O-covered Ir(111) (0.25 ML, fcc sites, 2×2), Cl atom (bonded to Cl) of intact adsorbed Cl2, at a coverage of 0.98/nm²
functional: r2SCAN+rVV10
remark: at best metastable, as a reacted form is lower
length of the Cl–Cl bond: 2.24 Å
height above the topmost non-hydrogen atom of the adsorbate-free surface: 2.6 Å

bare non-crystalline InGaZnO4, Cl atom (bonded to Cl, and to Zn of the surface) of intact adsorbed Cl2, at a coverage of 0.86/nm²
functional: r2SCAN+rVV10
remark: one small patch, and a learned potential made the glass; partly dissociated, with a bond stretched by over 18%; at best metastable, as a reacted form is lower
length of the Cl–Cl bond: 2.37 Å
Cl–Zn bond length to the surface: 2.40 Å
height above the topmost non-hydrogen atom of the adsorbate-free surface: 0.6 Å